Computed values

the Mo monomer on Ru(0001) with a quarter of the first-layer atoms replaced by Cr was studied in GGA-PBEsol (remark: the added element's arrangement is assumed), where its d(ad–Ru), shortest, most stable site equals 2.33 angstrom, its perpendicular height over the clean surface's highest atom, in the most favorable site equals 1.73 angstrom, its Bader charge at the lowest-energy site equals 0.43 e and its abs(m_s) of the adatom from Hirshfeld partitioning, lowest-energy adsorption site equals 0.02 μB.
Within GGA-PBEsol, a single Mo adatom on one layer of pseudomorphic Ru on Cu(111) (remark: the added element's arrangement is assumed) is found to have a nearest-neighbour distance to Ru at the saddle point for the most facile hop of 2.31 angstrom, a h_TS of the easiest hop (zero at the clean surface's outermost atom) of 1.70 angstrom, a QTAIM (Bader) charge at the saddle point of the lowest-barrier hop of 0.58 e and an abs(m_s) of the adatom from Hirshfeld partitioning, saddle point of the lowest-barrier hop of 0.00 μB.
Within GGA-PBEsol, a single Cu adatom on one layer of pseudomorphic Ru on Rh(111) (remark: the added element's arrangement is assumed) is found to have a d(ad–Ru), shortest, most stable site of 2.47 angstrom, a perpendicular height over the clean surface's highest atom, in the most favorable site of 1.88 angstrom, a Bader charge at the lowest-energy site of 0.09 e, an abs(m_s) of the adatom from Hirshfeld partitioning, lowest-energy adsorption site of 0.00 μB and an energy in the hcp hollow less that in the fcc hollow of -0.017 eV.
Within r2SCAN+rVV10, a single Ir adatom on a bilayer of Ru adopting the in-plane lattice of Ir(111) (remark: the added element's arrangement is assumed) is found to have a d(ad–Ru), shortest, most stable site of 2.41 angstrom, a perpendicular height over the clean surface's highest atom, in the most favorable site of 1.72 angstrom, a Bader charge at the lowest-energy site of -0.37 e and an abs(m_s) of the adatom from Hirshfeld partitioning, lowest-energy adsorption site of 0.00 μB.
a single Cu adatom on one layer of pseudomorphic Ru on Ta(110) was studied in GGA-PBEsol (remark: the clean slab's structure differs between functionals; the added element's arrangement is assumed), where its d(ad–Ru), shortest, most stable site equals 2.40 angstrom, its perpendicular height over the clean surface's highest atom, in the most favorable site equals 1.12 angstrom, its Bader charge at the lowest-energy site equals -0.12 e and its abs(m_s) of the adatom from Hirshfeld partitioning, lowest-energy adsorption site equals 0.00 μB.